Calculated properties

r2SCAN with HSE06 band edges run on ordered BeSn0.5Si0.5As2 in I-4, Be(Si), in the growth environment that most promotes this defect (remark: further charges may be stable) finished: defect formation energy of the -1 charge state for EF at the valence band edge = 1.41 eV, defect formation energy of the -2 charge state for EF at the valence band edge = 1.54 eV